DFT results

[RPBE//rev-vdW-DF2] the reaction MoOCl4* + Si(CH3)3* → MoOCl3* + SiCl(CH3)3* on Mo(110) (remark: this method puts whole depositions too far uphill): energy change of the surface reaction, each species adsorbed on its own = 0.14 eV
[optB88-vdW//r²SCAN+rVV10] amorphous HfO2 with 6.7 OH/nm², reaction [C4H10O3P]H* + MoCl5 → [C4H10O3P]MoCl4* + HCl at a full inhibitor layer of butylphosphonic acid (bound by BuPO3H2 + OH* → PC4H10O3* + H2O; 3.3 per nm²), cell footprint 1.19 nm² (remark: not checked against measurements; one patch of a glass that a learned potential made; the separated products may be too high): net reaction energy with reactants and products at infinite separation = 0.43 eV